First-principles data

Crystal; Case; Theory; Remark; Result
clean monoclinic HfO2(-111) surface; "I atom (bonded to Hf of the surface; accepting an H bond from O) of reacted HI (split into I (on Hf) and H (on O)), surface coverage 0.76 nm⁻²"; HSE06 ΔSCF on r2SCAN+rVV10 geometries; "its lab check passed, but had no case like this; other products may be lower"; BE(I 3d5/2) relative to E_vac of the surface prior to adsorption (single-line experimental calibration) 624.16 eV
structurally distorted (100)-oriented cubic TaN with a bare surface; I atom (bonded to 2 Ta of the surface) of reacted HI (split into I (on Ta) and H (on Ta)), surface coverage 0.65 nm⁻²; RPBE ΔSCF on r2SCAN+rVV10 geometries; "its lab check passed, but had no case like this; the thin slab distorts; the surface is metastable, as it has a lower form; the slab is probably too thin, so it may be 0.4 eV off; other products may be lower"; I 3d5/2 binding energy (referenced to the Fermi level, calibrated to one measured line) 619.88 eV
clean Si-Co-Si trilayer-terminated CoSi2(111); "I atom (bonded to Hf, and to Co and Si of the surface; one of 2 alike) of intact adsorbed HfI4, surface coverage 0.91 nm⁻²"; RPBE ΔSCF on r2SCAN+rVV10 geometries; "its lab check passed, but had no case like this; at best metastable, as a reacted form is lower"; I 3d5/2 binding energy (referenced to the Fermi level, calibrated to one measured line) 619.84 eV
amorphous Al2O3 bearing 7.2 fluorine atoms per square nanometer; I atom (bonded to Si) of intact adsorbed SiH2I2, surface coverage 0.90 nm⁻²; PBEsol ΔSCF on r2SCAN+rVV10 geometries; "its lab check passed, but had no case like this; one small patch, and a learned potential made the glass; the surface is metastable, as it has a lower form"; BE(I 3d5/2) relative to E_vac of the surface prior to adsorption (single-line experimental calibration) 626.69 eV
Si(100)-(2×1) with every dimer capped by one NH2 and one H, the NH2 groups aligned on one side of the row; I atom (bonded to Si) of intact adsorbed SiH2I2, surface coverage 0.85 nm⁻²; PBEsol ΔSCF on r2SCAN+rVV10 geometries; "its lab check passed, but had no case like this; at best metastable, as a reacted form is lower"; BE(I 3d5/2) relative to E_vac of the surface prior to adsorption (single-line experimental calibration) 624.19 eV
clean MgO(100) surface; "I atom (bonded to Si, and to Mg of the surface; one of 2 alike) of intact adsorbed SiH2I2, surface coverage 0.71 nm⁻²"; r2SCAN ΔSCF on r2SCAN+rVV10 geometries; its lab check passed, but had no case like this; BE(I 3d5/2) relative to E_vac of the surface prior to adsorption (single-line experimental calibration) 623.88 eV